InGaZnO4 in the amorphous state, Zn atom (bonded to 4 O at 1.91 to 2.03 Å), pristine, quenched model 6
functional: r2SCAN with semicore states
remark: such values missed their lab check; a learned potential made the glass
electric quadrupole interaction constant C_Q(⁶⁷Zn): 21.4 MHz

amorphous In-Zn mixed oxide with a molar In-to-Zn ratio of 1:3, Zn atom (bonded to 4 O; to 5 O without the defect; 2.69 Å from the defect) at interstitial H (charge -1; as a hydroxyl; nearest metals Zn at 2.2 Å, Zn at 2.3 Å, In at 2.5 Å, In at 2.6 Å and In at 2.6 Å)
functional: r²SCAN
remark: such values missed their lab check; a learned potential made the glass; it may ionize in a larger cell; metals trap two of the electrons, and in HSE06 such forms are almost never as stable as charge +1; includes a lasting rearrangement of the glass
electric quadrupole interaction constant C_Q(⁶⁷Zn): -10.0 MHz
quadrupolar asymmetry parameter ηQ: 0.81

a-In–Ga–Zn–O with cation ratio In:Ga:Zn = 1:1:4, Zn atom (bonded to 4 O; 3.61 Å from the defect) at an O vacancy (charge 0; the missing O was bonded to 1 In, 1 Ga and 2 Zn; nearest metals Ga at 1.6 Å, Zn at 1.7 Å, In at 2.4 Å, Zn at 2.6 Å and Zn at 3.3 Å)
functional: HSE06 on r2SCAN geometries
remark: such values missed their lab check; a learned potential made the glass
electric quadrupole interaction constant C_Q(⁶⁷Zn): 14.9 MHz

a-In–Ga–Zn–O with cation ratio In:Ga:Zn = 2:1:2, Zn atom (with a share of the trapped electrons; neighbours O at 2.01 and 2.02 Å; nearest metal In at 2.87 Å; 1.52 Å from the defect) at an O vacancy (charge 0; the missing O was bonded to 2 In, 1 Ga and 1 Zn; nearest metals Zn at 1.5 Å, In at 1.9 Å, Ga at 2.5 Å, In at 2.6 Å and Zn at 3.1 Å)
functional: HSE06 on r2SCAN geometries
remark: such values missed their lab check; a learned potential made the glass
electric quadrupole interaction constant C_Q(⁶⁷Zn): 37.0 MHz
quadrupolar asymmetry parameter ηQ: 0.29

amorphous In-Zn mixed oxide with a molar In-to-Zn ratio of 1:2, Zn atom (bonded to 5 O at 2.02 to 2.18 Å), pristine, quenched model 1
functional: HSE06 on r2SCAN geometries
remark: such values missed their lab check; a learned potential made the glass
electric quadrupole interaction constant C_Q(⁶⁷Zn): 15.6 MHz

a-In–Ga–Zn–O with cation ratio In:Ga:Zn = 3:1:2, Zn atom (bonded to 4 O at 1.91 to 2.06 Å), pristine, quenched model 2
functional: LAK on r2SCAN geometries
remark: such values missed their lab check; a learned potential made the glass
electric quadrupole interaction constant C_Q(⁶⁷Zn): 25.7 MHz

amorphous In-Ga-Zn oxide (In:Ga:Zn = 1:1:2), Zn atom (bonded to 4 O at 1.89 to 2.44 Å), defect-free, quenched sample 5
functional: r2SCAN with semicore states
remark: such values missed their lab check; a learned potential made the glass
electric quadrupole interaction constant C_Q(⁶⁷Zn): 44.5 MHz

amorphous In-Zn mixed oxide with a molar In-to-Zn ratio of 1:5, Zn atom (bonded to 4 O; 3.19 Å from the defect) at an O vacancy (charge 0; the missing O was bonded to 4 Zn; nearest metals Zn at 1.5 Å, Zn at 1.8 Å, Zn at 2.0 Å, Zn at 2.4 Å and Zn at 3.2 Å)
functional: r²SCAN
remark: such values missed their lab check; a learned potential made the glass
electric quadrupole interaction constant C_Q(⁶⁷Zn): 14.5 MHz
quadrupolar asymmetry parameter ηQ: 0.33

a-In–Ga–Zn–O with cation ratio In:Ga:Zn = 2:1:3, Zn atom (bonded to 4 O; to 5 O without the defect; 3.13 Å from the defect) at interstitial H (charge -1; as H on metal; nearest metals Ga at 1.6 Å, Ga at 2.0 Å, Zn at 2.6 Å, Zn at 3.1 Å and In at 3.3 Å)
functional: r²SCAN
remark: such values missed their lab check; a learned potential made the glass; usually not the lowest form at this charge
electric quadrupole interaction constant C_Q(⁶⁷Zn): 47.5 MHz
quadrupolar asymmetry parameter ηQ: 0.43

a-In–Ga–Zn–O with cation ratio In:Ga:Zn = 5:1:6, Zn atom (bonded to 5 O; 3.70 Å from the defect) at an O vacancy (charge +2; the missing O was bonded to 1 In, 1 Ga and 2 Zn; nearest metals In at 2.2 Å, Zn at 2.6 Å, Zn at 2.8 Å, Ga at 2.9 Å and Zn at 3.0 Å)
functional: HSE06 on r2SCAN geometries
remark: such values missed their lab check; a learned potential made the glass; the structure isn't a minimum in HSE06
electric quadrupole interaction constant C_Q(⁶⁷Zn): 13.9 MHz

amorphous Ga-Zn mixed oxide with a molar Ga-to-Zn ratio of 1:5, Zn atom (bonded to 4 O at 1.96 to 2.02 Å), pristine, quenched model 2
functional: r²SCAN
remark: such values missed their lab check; a learned potential made the glass
electric quadrupole interaction constant C_Q(⁶⁷Zn): -14.2 MHz
quadrupolar asymmetry parameter ηQ: 0.63

a-In–Ga–Zn–O with cation ratio In:Ga:Zn = 1:3:6, Zn atom (with a share of the trapped electrons; neighbours O at 1.89 and 1.97 Å; nearest metal Ga at 2.37 Å; 2.52 Å from the defect) at an O vacancy holding one H (charge -1; as H on metal; the missing O was bonded to 2 Ga and 1 Zn; nearest metals Ga at 1.8 Å, Zn at 2.0 Å, Ga at 2.4 Å, Zn at 2.5 Å and Zn at 3.1 Å)
functional: r²SCAN
remark: such values missed their lab check; a learned potential made the glass; it may ionize in a larger cell; metals trap two of the electrons, and in HSE06 such forms are almost never as stable as charge +1
electric quadrupole interaction constant C_Q(⁶⁷Zn): 49.9 MHz
quadrupolar asymmetry parameter ηQ: 0.39